DFT results

* monoclinic RbTlHg₂F₈ (P2/m): r²SCAN mean Bader basin volume (Rb) 23.6 Å³, mean Bader basin volume (Tl) 15.1 Å³, mean Bader basin volume (Hg) 20.0 Å³, mean Bader basin volume (F) 14.4 Å³
* monoclinic AuH₃SI₃ (Pc): r2SCAN+rVV10 volume 24.7 Å³/atom
* tetragonal EuZnSb₂ (P4/nmm): r2SCAN+rVV10 states at the Fermi level 0.34 per eV per atom
* triclinic TcCl₂F₅ (P1̄): r2SCAN+rVV10 mean electron mass 7.70 m_e